| Compound | Theory | Result | measured |
|---|---|---|---|
| bcc Cr | PET-OMAD-S (machine-learned potential) | modulus of rigidity (Hill average) 92.89 GPa; modulus of elasticity (Hill average) 247.6 GPa; C11 429.6 GPa; C12 155.4 GPa; C44 71.24 GPa; maximum phonon frequency at Γ (simulation cell) 290.0 cm-1 | shear modulus = 115.4 GPa, Young's modulus = 279 GPa (293 K), C11 = 350 GPa (bcc, single crystal, 298 K), C12 = 67.8 GPa (bcc, single crystal, 298 K), C44 = 101 GPa (bcc, single crystal, 298 K) |
| naumannite (Ag2Se) | PET-OMAD-S (machine-learned potential) | modulus of rigidity (Hill average) 16.16 GPa; modulus of elasticity (Hill average) 45.22 GPa; Voigt-Reuss-Hill Poisson ratio ν_VRH 0.399; longitudinal acoustic velocity (polycrystalline average) 3.344 km/s; transverse acoustic velocity v_T in polycrystalline form 1.370 km/s; Debye temperature from elastic wave velocities 173.2 K | Debye temperature = 141 K (298 K) |